First-principles data

hybrid DFT (HSE06) gives Sc_C in cubic diamond (carbon) (charge 0, spin 1/2, about Cs symmetry, nucleus: C with 4 C at 1.51 to 1.55 Å, 2.2 Å from the atom with the most spin, mean of 2 alike) a principal ¹³C hyperfine coupling constant of smallest magnitude of 9.83 MHz, a principal ¹³C hyperfine coupling constant of intermediate magnitude of 10.0 MHz, a largest-magnitude principal component of the carbon-13 HFC tensor of 16.6 MHz and a core spin-polarisation contribution to the ¹³C Fermi contact term of -1.70 MHz.